[HSE06 + spin-orbit coupling] CaAl2Ge2 (space group P-3m1), electrons: thermopower at 900 K for a doping level of 1e+18 cm⁻³ = -76 μV K⁻¹, thermopower at 900 K for a doping level of 1e+19 cm⁻³ = -80 μV K⁻¹, thermopower at 900 K for a doping level of 1e+20 cm⁻³ = -112 μV K⁻¹, thermopower at 900 K for a doping level of 1e+21 cm⁻³ = -79 μV K⁻¹
[HSE06 + spin-orbit coupling] AuLa3O6 (space group P2/m), free holes: thermopower at 900 K for a doping level of 1e+18 cm⁻³ = 781 μV K⁻¹, thermopower at 900 K for a doping level of 1e+19 cm⁻³ = 583 μV K⁻¹, thermopower at 900 K for a doping level of 1e+20 cm⁻³ = 384 μV K⁻¹, thermopower at 900 K for a doping level of 1e+21 cm⁻³ = 188 μV K⁻¹
[HSE06 + spin-orbit coupling] AlBiO3 (space group Pcca), free holes: thermopower at 900 K for a doping level of 1e+18 cm⁻³ = 755 μV K⁻¹, thermopower at 900 K for a doping level of 1e+19 cm⁻³ = 556 μV K⁻¹, thermopower at 900 K for a doping level of 1e+20 cm⁻³ = 359 μV K⁻¹, thermopower at 900 K for a doping level of 1e+21 cm⁻³ = 172 μV K⁻¹
[r2SCAN + spin-orbit coupling] Ag8SF6 (space group R-3), free holes (remark: The undoped crystal's own electrons and holes change the coefficient by 10 μV/K or more up to 10¹⁸ per cm³ at 300 K, up to 10²⁰ at 600 K and up to 10²⁰ at 900 K, and the second set's often at heavier doping and lower temperature too. Those values, of which some even have their sign reversed, hang on the gap, and on giving electrons and holes the same relaxation time. r2SCAN usually makes a gap too narrow. HSE06 gives these bands a gap of 1.08 eV): thermopower at 900 K for a doping level of 1e+18 cm⁻³ = -141 μV K⁻¹, thermopower at 900 K for a doping level of 1e+19 cm⁻³ = -119 μV K⁻¹, thermopower at 900 K for a doping level of 1e+20 cm⁻³ = 162 μV K⁻¹, thermopower at 900 K for a doping level of 1e+21 cm⁻³ = 178 μV K⁻¹
[r2SCAN + spin-orbit coupling] ScInSe2 (space group R-3m), electrons (remark: The undoped crystal's own electrons and holes change the coefficient by 10 μV/K or more up to 10¹⁸ per cm³ at 300 K, up to 10²⁰ at 600 K and up to 10²⁰ at 900 K, and the second set's often at heavier doping and lower temperature too. Those values, of which some even have their sign reversed, hang on the gap, and on giving electrons and holes the same relaxation time. r2SCAN usually makes a gap too narrow. HSE06 gives these bands a gap of 0.44 eV): thermopower at 900 K for a doping level of 1e+18 cm⁻³ = 82 μV K⁻¹, thermopower at 900 K for a doping level of 1e+19 cm⁻³ = 48 μV K⁻¹, thermopower at 900 K for a doping level of 1e+20 cm⁻³ = -245 μV K⁻¹, thermopower at 900 K for a doping level of 1e+21 cm⁻³ = -206 μV K⁻¹
[HSE06 + spin-orbit coupling] wurtzite CdSe, free holes: thermopower at 900 K for a doping level of 1e+18 cm⁻³ = 664 μV K⁻¹, thermopower at 900 K for a doping level of 1e+19 cm⁻³ = 466 μV K⁻¹, thermopower at 900 K for a doping level of 1e+20 cm⁻³ = 273 μV K⁻¹, thermopower at 900 K for a doping level of 1e+21 cm⁻³ = 119 μV K⁻¹
[r2SCAN + spin-orbit coupling] ScPSe2S2 (space group P-1), holes: thermopower at 900 K for a doping level of 1e+18 cm⁻³ = 788 μV K⁻¹, thermopower at 900 K for a doping level of 1e+19 cm⁻³ = 591 μV K⁻¹, thermopower at 900 K for a doping level of 1e+20 cm⁻³ = 393 μV K⁻¹, thermopower at 900 K for a doping level of 1e+21 cm⁻³ = 202 μV K⁻¹
[r2SCAN + spin-orbit coupling] CsAgN2O6 (space group C2/m), free holes (remark: The holes are so heavy that they may hop rather than move in bands, which the calculation assumes): thermopower at 900 K for a doping level of 1e+18 cm⁻³ = 848 μV K⁻¹, thermopower at 900 K for a doping level of 1e+19 cm⁻³ = 650 μV K⁻¹, thermopower at 900 K for a doping level of 1e+20 cm⁻³ = 451 μV K⁻¹, thermopower at 900 K for a doping level of 1e+21 cm⁻³ = 251 μV K⁻¹
[r2SCAN + spin-orbit coupling] ZnAl2B28 (space group P1), holes (remark: The undoped crystal's own electrons and holes change the coefficient by 10 μV/K or more up to 10¹⁹ per cm³ at 900 K, and the second set's often at heavier doping and lower temperature too. Those values hang on the gap, and on giving electrons and holes the same relaxation time. r2SCAN usually makes a gap too narrow. HSE06 gives these bands a gap of 1.27 eV): thermopower at 900 K for a doping level of 1e+18 cm⁻³ = 109 μV K⁻¹, thermopower at 900 K for a doping level of 1e+19 cm⁻³ = 455 μV K⁻¹, thermopower at 900 K for a doping level of 1e+20 cm⁻³ = 307 μV K⁻¹, thermopower at 900 K for a doping level of 1e+21 cm⁻³ = 121 μV K⁻¹
[r2SCAN + spin-orbit coupling] BaCuTeF (space group P4/nmm), electrons: thermopower at 900 K for a doping level of 1e+18 cm⁻³ = -524 μV K⁻¹, thermopower at 900 K for a doping level of 1e+19 cm⁻³ = -332 μV K⁻¹, thermopower at 900 K for a doping level of 1e+20 cm⁻³ = -149 μV K⁻¹
[HSE06 + spin-orbit coupling] Al2Sr2O5 (space group Ima2), free holes: thermopower at 900 K for a doping level of 1e+18 cm⁻³ = 704 μV K⁻¹, thermopower at 900 K for a doping level of 1e+19 cm⁻³ = 506 μV K⁻¹, thermopower at 900 K for a doping level of 1e+20 cm⁻³ = 308 μV K⁻¹, thermopower at 900 K for a doping level of 1e+21 cm⁻³ = 126 μV K⁻¹
[r2SCAN + spin-orbit coupling] TmP5 (space group P21/m), free carriers (electrons) (remark: The undoped crystal's own electrons and holes change the coefficient by 10 μV/K or more up to 10¹⁹ per cm³ at 600 K and up to 10¹⁹ at 900 K, and the second set's often at heavier doping and lower temperature too. Those values hang on the gap, and on giving electrons and holes the same relaxation time. r2SCAN usually makes a gap too narrow. In the DFT code and without spin-orbit coupling, HSE06 gives these bands a gap of 0.69 eV): thermopower at 900 K for a doping level of 1e+18 cm⁻³ = -129 μV K⁻¹, thermopower at 900 K for a doping level of 1e+19 cm⁻³ = -203 μV K⁻¹, thermopower at 900 K for a doping level of 1e+20 cm⁻³ = -185 μV K⁻¹, thermopower at 900 K for a doping level of 1e+21 cm⁻³ = -64 μV K⁻¹
[HSE06 + spin-orbit coupling] AlRhTiMg (space group F-43m), free carriers (electrons): thermopower at 900 K for a doping level of 1e+18 cm⁻³ = -277 μV K⁻¹, thermopower at 900 K for a doping level of 1e+19 cm⁻³ = -550 μV K⁻¹, thermopower at 900 K for a doping level of 1e+20 cm⁻³ = -368 μV K⁻¹, thermopower at 900 K for a doping level of 1e+21 cm⁻³ = -182 μV K⁻¹
[HSE06 + spin-orbit coupling] HgAsP (space group R3m), free carriers (electrons): thermopower at 900 K for a doping level of 1e+18 cm⁻³ = -311 μV K⁻¹, thermopower at 900 K for a doping level of 1e+19 cm⁻³ = -407 μV K⁻¹, thermopower at 900 K for a doping level of 1e+20 cm⁻³ = -239 μV K⁻¹, thermopower at 900 K for a doping level of 1e+21 cm⁻³ = -95 μV K⁻¹
[r2SCAN + spin-orbit coupling] K2ThF6 (space group P-62m), holes (remark: The holes are so heavy that they may hop rather than move in bands, which the calculation assumes): thermopower at 900 K for a doping level of 1e+18 cm⁻³ = 897 μV K⁻¹, thermopower at 900 K for a doping level of 1e+19 cm⁻³ = 699 μV K⁻¹, thermopower at 900 K for a doping level of 1e+20 cm⁻³ = 501 μV K⁻¹, thermopower at 900 K for a doping level of 1e+21 cm⁻³ = 304 μV K⁻¹
[HSE06 + spin-orbit coupling] BiCdS2Br (space group C2/m), electrons: thermopower at 900 K for a doping level of 1e+18 cm⁻³ = -653 μV K⁻¹, thermopower at 900 K for a doping level of 1e+19 cm⁻³ = -455 μV K⁻¹, thermopower at 900 K for a doping level of 1e+20 cm⁻³ = -259 μV K⁻¹, thermopower at 900 K for a doping level of 1e+21 cm⁻³ = -67 μV K⁻¹
[HSE06 + spin-orbit coupling] SrGeWO6 (space group P312), free carriers (electrons): thermopower at 900 K for a doping level of 1e+18 cm⁻³ = -656 μV K⁻¹, thermopower at 900 K for a doping level of 1e+19 cm⁻³ = -458 μV K⁻¹, thermopower at 900 K for a doping level of 1e+20 cm⁻³ = -264 μV K⁻¹, thermopower at 900 K for a doping level of 1e+21 cm⁻³ = -91 μV K⁻¹
[HSE06 + spin-orbit coupling] Sr5P4 (space group Cmce), electrons: thermopower at 900 K for a doping level of 1e+18 cm⁻³ = -774 μV K⁻¹, thermopower at 900 K for a doping level of 1e+19 cm⁻³ = -579 μV K⁻¹, thermopower at 900 K for a doping level of 1e+20 cm⁻³ = -380 μV K⁻¹, thermopower at 900 K for a doping level of 1e+21 cm⁻³ = -177 μV K⁻¹
[r2SCAN + spin-orbit coupling] beta-Li3AsO4, free holes: thermopower at 900 K for a doping level of 1e+18 cm⁻³ = 894 μV K⁻¹, thermopower at 900 K for a doping level of 1e+19 cm⁻³ = 696 μV K⁻¹, thermopower at 900 K for a doping level of 1e+20 cm⁻³ = 498 μV K⁻¹, thermopower at 900 K for a doping level of 1e+21 cm⁻³ = 302 μV K⁻¹
[r2SCAN + spin-orbit coupling] AgCu2PS4 (space group Pmn21), holes: thermopower at 900 K for a doping level of 1e+18 cm⁻³ = 694 μV K⁻¹, thermopower at 900 K for a doping level of 1e+19 cm⁻³ = 496 μV K⁻¹, thermopower at 900 K for a doping level of 1e+20 cm⁻³ = 307 μV K⁻¹, thermopower at 900 K for a doping level of 1e+21 cm⁻³ = 159 μV K⁻¹
[r2SCAN + spin-orbit coupling] YAuTe2 (space group Amm2), holes (remark: The undoped crystal's own electrons and holes change the coefficient by 10 μV/K or more up to 10²¹ per cm³ at 300 K, up to 10²¹ at 600 K and up to 10²¹ at 900 K, and the second set's often at heavier doping and lower temperature too. Those values, of which some even have their sign reversed, hang on the overlap, and on giving electrons and holes the same relaxation time. r2SCAN can close a real gap. HSE06 gives these bands no gap): thermopower at 900 K for a doping level of 1e+18 cm⁻³ = -4 μV K⁻¹, thermopower at 900 K for a doping level of 1e+19 cm⁻³ = -4 μV K⁻¹, thermopower at 900 K for a doping level of 1e+20 cm⁻³ = -4 μV K⁻¹, thermopower at 900 K for a doping level of 1e+21 cm⁻³ = -7 μV K⁻¹
[HSE06 + spin-orbit coupling] AgPS3 (space group C2/m), free carriers (electrons): thermopower at 900 K for a doping level of 1e+18 cm⁻³ = -701 μV K⁻¹, thermopower at 900 K for a doping level of 1e+19 cm⁻³ = -503 μV K⁻¹, thermopower at 900 K for a doping level of 1e+20 cm⁻³ = -308 μV K⁻¹, thermopower at 900 K for a doping level of 1e+21 cm⁻³ = -135 μV K⁻¹
[r2SCAN + spin-orbit coupling] BiLa3O7 (space group Cmcm), free carriers (electrons): thermopower at 900 K for a doping level of 1e+18 cm⁻³ = -607 μV K⁻¹, thermopower at 900 K for a doping level of 1e+19 cm⁻³ = -410 μV K⁻¹, thermopower at 900 K for a doping level of 1e+20 cm⁻³ = -220 μV K⁻¹, thermopower at 900 K for a doping level of 1e+21 cm⁻³ = -71 μV K⁻¹
[HSE06 + spin-orbit coupling] Li2O2 (space group Immm), electrons: thermopower at 900 K for a doping level of 1e+18 cm⁻³ = -740 μV K⁻¹, thermopower at 900 K for a doping level of 1e+19 cm⁻³ = -541 μV K⁻¹, thermopower at 900 K for a doping level of 1e+20 cm⁻³ = -345 μV K⁻¹, thermopower at 900 K for a doping level of 1e+21 cm⁻³ = -160 μV K⁻¹